Computed values

- YInO₃ (space group R32), neutral In vacancy, simulation box of 30 atoms: r²SCAN total spin moment m_s of the cell 3 μB, largest local magnetic moment (spin contribution) 0.477 μB